Computed values

Formula & System & Method & Mean separation of the defect's oxygen atom from 3 neighbouring silicon atoms [Å] \\
\hline
4H-carborundum & defect pair of a scandium dopant on a silicon site and oxygen in an interstitial position, 4H polytype, charge state -3, point group Cs & RPBE at r2SCAN's lattice & 1.785 \\